Computed values

Calculations on the point defect Li_Al in corundum (Al2O3) (net spin moment: 1 μB for charge +1, 0 μB for charge 0) with HSE06 yield a (+/0) level relative to the valence band maximum of 0.81 eV and a (+/0) level's depth below the conduction band minimum of 7.30 eV.